DFT results

[transition-state theory on r2SCAN+rVV10] GeSe2 glass, reaction Ge-Se + H2S → Ge-SH + H-Se of one molecule with one Ge-Se bond, at one 2.39 Å bond picked as typical, with the attacked Ge bonded to 4 Se, and the leaving Se to 1 Se and 1 Ge at an angle of 102° to the bond (remark: not checked against measurements; a learned potential made the glass; the highest of 3 saddles; includes a lasting rearrangement of the glass; no tunnelling or back reaction): log10 of the reaction rate per bond in s⁻¹ at 400 °C, in equilibrium with the gas at 1 bar = -5.9, log10 of the reaction rate per bond in s⁻¹ at 900 °C, in equilibrium with the gas at 1 bar = -1.2